Simulation summary

Task: estimate the ωB97M-V//PBE0-D3(BJ) result for the gas-phase reaction GeCl3(acac) → GeCl3 + acac (acac: acetylacetonato) (remark: not checked against measurements).
Answer: BDE_298 287.1 kJ mol⁻¹, ΔG<sub>r</sub> at 298 K and 1 bar 225 kJ mol⁻¹, ΔG<sub>r</sub> at 500 K and 1 bar 181 kJ mol⁻¹ and ΔG<sub>r</sub> at 700 K and 1 bar 138 kJ mol⁻¹

Q: What does r2SCAN-D4//PBE0-D3(BJ) give for the gas-phase reaction ZrCp2(OtBu)2 → ZrCp2(OtBu) + OtBu (remark: not checked against measurements)?
A: The BDE_298 is 378.8 kJ mol⁻¹.

Q: What does ωB97M-V//PBE0-D3(BJ) in PySCF give for the gas-phase reaction Ge(CH2Ph)Cl3 → GeCl3 + CH2Ph?
A: The BDE_298 is 283.3 kJ mol⁻¹.

Task: estimate the CCSD(T)//PBE0-D3(BJ) result for the gas-phase reaction SiH2Br2 → SiH2Br + Br.
Answer: BDE_298 382.7 kJ mol⁻¹

Q: What does ωB97M-V//PBE0-D3(BJ) give for the gas-phase reaction PH2(tBu) → PH(tBu) + H?
A: The BDE_298 is 344.5 kJ mol⁻¹, the ΔG<sub>r</sub> at 298 K and 1 bar is 309 kJ mol⁻¹, the ΔG<sub>r</sub> at 500 K and 1 bar is 284 kJ mol⁻¹ and the ΔG<sub>r</sub> at 700 K and 1 bar is 258 kJ mol⁻¹.

Task: estimate the CCSD(T)//PBE0-D3(BJ) result for the gas-phase reaction Mo(tBu)F5 → MoF5 + tBu.
Answer: BDE_298 117.3 kJ mol⁻¹

Task: estimate the ωB97M-V//PBE0-D3(BJ) result for the gas-phase reaction BiMe2(nPr) → BiMe2 + nPr (remark: not checked against measurements).
Answer: BDE_298 199.9 kJ mol⁻¹, ΔG<sub>r</sub> at 298 K and 1 bar 146 kJ mol⁻¹, ΔG<sub>r</sub> at 500 K and 1 bar 108 kJ mol⁻¹ and ΔG<sub>r</sub> at 700 K and 1 bar 70 kJ mol⁻¹

Task: estimate the r2SCAN-D4//PBE0-D3(BJ) result for the gas-phase reaction In(CH2SiMe3)Cl2 → InCl2 + CH2SiMe3 (remark: not checked against measurements).
Answer: BDE_298 244.6 kJ mol⁻¹

Q: What does ωB97M(2)//PBE0-D3(BJ) give for the gas-phase reaction Ir(MeCp)(cod) → Ir(cod) + MeCp (cod: 1,5-cyclooctadiene) (remark: not checked against measurements; far from the other functionals)?
A: The BDE_298 is 512.2 kJ mol⁻¹.

Q: What does PBE0-D3(BJ) give for the gas-phase reaction Nb(NtBu)(NH2)3 → Nb(NtBu)(NH2)2 + NH2 (remark: not checked against measurements)?
A: The BDE_298 is 385.1 kJ mol⁻¹ and the entropy of reaction at 298 K and 1 bar is 172 J/(mol K).

Task: estimate the ωB97M-V//PBE0-D3(BJ) result for the gas-phase reaction NiMe2(tmeda) → NiMe2 + tmeda (tmeda: tetramethylethylenediamine) (remark: not checked against measurements; unsure, as CCSD(T) disagrees; a ground state's spin is unsure).
Answer: BDE_298 175.0 kJ mol⁻¹, ΔG<sub>r</sub> at 298 K and 1 bar 106 kJ mol⁻¹, ΔG<sub>r</sub> at 500 K and 1 bar 61 kJ mol⁻¹ and ΔG<sub>r</sub> at 700 K and 1 bar 18 kJ mol⁻¹

Task: estimate the PBE0-D3(BJ) result for the gas-phase reaction Zr(NMe2)4 → Zr(NMe2)3 + NMe2 (remark: not checked against measurements).
Answer: BDE_298 350.6 kJ mol⁻¹ and entropy of reaction at 298 K and 1 bar 181 J/(mol K)

Task: estimate the r2SCAN-D4//PBE0-D3(BJ) result for the gas-phase reaction PPhCl2 → PCl2 + Ph (remark: not checked against measurements).
Answer: BDE_298 304.0 kJ mol⁻¹

Q: What does ωB97M-V//PBE0-D3(BJ) give for the gas-phase reaction SnH2(NHMe2) → SnH2 + HNMe2 (remark: not checked against measurements)?
A: The BDE_298 is 103.2 kJ mol⁻¹, the ΔG<sub>r</sub> at 298 K and 1 bar is 59 kJ mol⁻¹, the ΔG<sub>r</sub> at 500 K and 1 bar is 29 kJ mol⁻¹ and the ΔG<sub>r</sub> at 700 K and 1 bar is -1 kJ mol⁻¹.

Task: estimate the ωB97M-V//PBE0-D3(BJ) result for the gas-phase reaction GaCl2(OtBu) → GaCl2 + OtBu (remark: not checked against measurements).
Answer: BDE_298 360.9 kJ mol⁻¹, ΔG<sub>r</sub> at 298 K and 1 bar 305 kJ mol⁻¹, ΔG<sub>r</sub> at 500 K and 1 bar 265 kJ mol⁻¹ and ΔG<sub>r</sub> at 700 K and 1 bar 226 kJ mol⁻¹

Q: What does CCSD(T)//PBE0-D3(BJ) give for the gas-phase reaction AsCl2(NCO) → AsCl2 + NCO (remark: not checked against measurements)?
A: The BDE_298 is 311.6 kJ mol⁻¹.